First-principles data

With r2SCAN meta-GGA, we obtain for HfN$_{3}$ThY (P3m1) a specific surface energy of the easiest face in its most favourable termination of 2.09 J m⁻² and a work function of the most stable termination of the lowest-energy surface of 3.02 eV.